Calculated properties

Crystal  Space group  Functional  Remark  K/G  Longitudinal wave velocity [km/s]  Transverse acoustic velocity [km/s]  Average speed of sound [km/s]  T_Debye [K]  Minimum phonon thermal conductivity [W/m·K]  experiment
C₂H₇GdO₈S  P-1  r2SCAN+rVV10  -  2.15  5.07  2.72  3.04  434  1.3  -
ScTi3Ru4  Pmmm  r2SCAN  metallic, and in good metals electrons carry most of the heat  2.00  6.47  3.55  3.95  479  1.2  -
LaMo2O6  P21  r2SCAN+U  -  2.84  5.85  2.87  3.22  398  1.1  -
Co(VO)₂(PO₄)₂·4H₂O  P-1  r2SCAN+U  -  3.22  6.26  2.93  3.30  461  1.5  -
Ni₂Se₃O₈  C2/c  r2SCAN+U  -  1.56  4.55  2.67  2.96  366  0.95  -
VO₂F  Cc  r2SCAN  -  0.69  4.97  3.50  3.80  491  1.3  -
Hg₂Cd  I4/mmm  r2SCAN  metallic, and in good metals electrons carry most of the heat  4.26  2.09  0.88  1.00  103  0.26  -
HfRh₅Zn₄  P4/mmm  r2SCAN  metallic, and in good metals electrons carry most of the heat  2.38  5.15  2.68  3.00  369  1.0  -
MgMnSnO4  Imma  r2SCAN+U  -  2.29  6.66  3.50  3.91  507  1.4  -
Ti5Mo3  Pmm2  r2SCAN  metallic, and in good metals electrons carry most of the heat  6.24  5.21  1.89  2.15  252  0.78  -
Rb3Cu8S6  C2/m  r2SCAN  metallic, and in good metals electrons carry most of the heat  2.35  3.78  1.97  2.21  245  0.60  -
GdRuO₄  P-1  r2SCAN  -  2.40  5.94  3.07  3.44  444  1.3  -
Sc6PdPt5  Cmmm  r2SCAN  metallic, and in good metals electrons carry most of the heat  3.34  4.38  2.02  2.28  260  0.69  -
KF·2H₂O  Pmc2₁  r2SCAN+rVV10  -  3.35  4.58  2.12  2.39  318  0.98  -
Ta₂ZnC  P6₃/mmc  r2SCAN  metallic, and in good metals electrons carry most of the heat  1.79  5.17  2.92  3.25  400  1.0  -
Ta₅Rh₄Pt  P4/mmm  r2SCAN  metallic, and in good metals electrons carry most of the heat  2.73  4.91  2.43  2.73  325  0.87  -
ScMg₃Zn₈  P3m1  r2SCAN  metallic, and in good metals electrons carry most of the heat  1.67  5.11  2.95  3.27  386  0.96  -
SrMg5In6  Cmmm  r2SCAN  metallic, and in good metals electrons carry most of the heat  2.27  3.61  1.90  2.12  218  0.49  -
LiBr₇  P-1  r2SCAN+rVV10  -  2.23  2.30  1.22  1.36  130  0.27  -
Mg₄Sb₂O  I4/mmm  r2SCAN  -  1.82  5.20  2.93  3.26  362  0.86  -
Ba(IO3)2  C2/c  r2SCAN  -  1.55  3.16  1.86  2.06  231  0.54  -
ordered CuGa₁.₅Al₀.₅  P-4m2  r2SCAN  metallic, and in good metals electrons carry most of the heat  2.29  4.90  2.58  2.88  342  0.89  -
URuS₃  Pnma  r2SCAN  -  2.06  4.88  2.65  2.96  334  0.82  -
RuSi₂  Cmce  r2SCAN  -  1.64  7.64  4.43  4.92  609  1.6  -
YWN₂  Pnma  r2SCAN  metallic, and in good metals electrons carry most of the heat  1.52  6.61  3.91  4.34  564  1.5  -
La₄Cu₆MnS₁₀  P-1  r2SCAN  -  2.12  4.91  2.65  2.95  327  0.79  -
Zn₂AlCr₃S₈  R-3m  r2SCAN  -  1.96  6.51  3.58  3.99  455  1.1  -
Na₂Ga₃Sb₃  Pnma  r2SCAN+rVV10  -  1.54  3.74  2.20  2.44  246  0.52  -
YAgIn₃  I4mm  r2SCAN  metallic, and in good metals electrons carry most of the heat  2.46  3.80  1.95  2.19  225  0.51  -
SrAg2InSe4  I-42m  r2SCAN+rVV10  metallic, and in good metals electrons carry most of the heat  2.54  3.58  1.82  2.04  206  0.46  -
3R-NbSe2  R3m  r2SCAN+rVV10  metallic, and in good metals electrons carry most of the heat  1.71  3.62  2.07  2.30  243  0.54  NbSe2 (P63/mmc): Debye temperature 210 K
As₂O₅  P2₁2₁2₁  r2SCAN  -  2.10  5.96  3.22  3.59  464  1.3  Debye temperature 240 K (measured at about half the Debye temperature)